DFT results

1. amorphous indium gallium zinc oxide with an atomic ratio of In:Ga:Zn = 1:3:6, Zn atom (bonded to 4 O; to 5 O without the defect; 3.12 Å from the defect) at an O vacancy holding one H (charge -1; as H on metal; the missing O was bonded to 1 In, 1 Ga and 1 Zn; nearest metals Ga at 2.1 Å, Zn at 2.3 Å, Zn at 3.1 Å, In at 3.4 Å and Zn at 3.5 Å): DFT-r2SCAN (remark: such values missed their lab check; a learned potential made the glass; it may ionize in a larger cell; metals trap two of the electrons, and in HSE06 such forms are almost never as stable as charge +1) electric quadrupole interaction constant C_Q(⁶⁷Zn) 18.4 MHz, quadrupole asymmetry parameter η 0.30
2. amorphous indium gallium zinc oxide with an atomic ratio of In:Ga:Zn = 1:1:2, Zn atom (bonded to 4 O; 3.78 Å from the defect) at an O vacancy holding one H (charge -1; as H on metal; the missing O was bonded to 1 In, 1 Ga and 2 Zn; nearest metals In at 1.7 Å, In at 2.1 Å, Zn at 2.2 Å, Ga at 2.7 Å and Zn at 3.2 Å): HSE06 on r²SCAN geometries (remark: such values missed their lab check; a learned potential made the glass; metals trap two of the electrons, and in HSE06 such forms are almost never as stable as charge +1; includes a lasting rearrangement of the glass) electric quadrupole interaction constant C_Q(⁶⁷Zn) -25.5 MHz
3. amorphous indium gallium zinc oxide with an atomic ratio of In:Ga:Zn = 5:1:3, Zn atom (bonded to 5 O; 3.11 Å from the defect) at interstitial H (charge +1; as a hydroxyl; nearest metals Zn at 2.3 Å, Zn at 2.6 Å, In at 2.6 Å, In at 2.6 Å and Ga at 2.8 Å): LAK on r²SCAN geometries (remark: such values missed their lab check; a learned potential made the glass) electric quadrupole interaction constant C_Q(⁶⁷Zn) 18.0 MHz
4. amorphous indium gallium zinc oxide with an atomic ratio of In:Ga:Zn = 1:1:4, Zn atom (bonded to 5 O at 1.91 to 2.19 Å), pristine, quenched model 3: DFT-r2SCAN (remark: such values missed their lab check; a learned potential made the glass) electric quadrupole interaction constant C_Q(⁶⁷Zn) -15.8 MHz, quadrupole asymmetry parameter η 0.51
5. InGaZnO4 (amorphous, low density, 5.24 g/cm³), Zn atom (bonded to 3 O; to 4 O without the defect; 1.60 Å from the defect) at an O vacancy holding one H (charge -1; as H on metal; the missing O was bonded to 1 In, 2 Ga and 1 Zn; nearest metals Zn at 1.6 Å, In at 2.0 Å, Ga at 2.3 Å, In at 3.2 Å and Ga at 3.4 Å): LAK on r²SCAN geometries (remark: such values missed their lab check; a learned potential made the glass; it may ionize in a larger cell; metals trap two of the electrons, and in HSE06 such forms are almost never as stable as charge +1) electric quadrupole interaction constant C_Q(⁶⁷Zn) 18.0 MHz
6. amorphous indium gallium zinc oxide with an atomic ratio of In:Ga:Zn = 3:1:1, Zn atom (bonded to 4 O at 1.91 to 2.11 Å), pristine, quenched model 4: r²SCAN with semicore states (remark: such values missed their lab check; a learned potential made the glass; the sign means little, as η is near 1) electric quadrupole interaction constant C_Q(⁶⁷Zn) 18.5 MHz
7. amorphous indium gallium zinc oxide with an atomic ratio of In:Ga:Zn = 3:2:1, Zn atom (bonded to 5 O at 2.01 to 2.16 Å), pristine, quenched model 1: HSE06 on r²SCAN geometries (remark: such values missed their lab check; a learned potential made the glass) electric quadrupole interaction constant C_Q(⁶⁷Zn) -12.4 MHz
8. amorphous indium gallium zinc oxide with an atomic ratio of In:Ga:Zn = 2:1:3, Zn atom (bonded to 5 O at 1.99 to 2.20 Å), pristine, quenched model 2: DFT-r2SCAN (remark: such values missed their lab check; a learned potential made the glass) electric quadrupole interaction constant C_Q(⁶⁷Zn) 16.5 MHz, quadrupole asymmetry parameter η 0.87